First-principles data

formula	space group	functional	remark	highest zone-center phonon [cm⁻¹]
Nb3VSe8	P-6m2	rVV10	without LO-TO splitting	300